First-principles data

α-Al₂O₃ (R-3c), nearest-neighbor Mg_{Al}–Ca_{Al} pair, charge -1, spin 1/2, about C1 symmetry, nucleus: Al with 6 O at 1.85 to 1.98 Å, 2.8 Å from the atom with the most spin by DD-PBE0 on HSE06 geometries -> ²⁷Al quadrupolar coupling constant -2.08 MHz, N↑ − N↓ in the atom's Voronoi cell -0.005 electrons